formula & space group & theory & ΔHf [eV/atom] \\
\hline
tetragonal CuNi2Ta & I4/mmm, tetragonal & MACE-MPA-0 (machine-learned potential) & -0.20 \\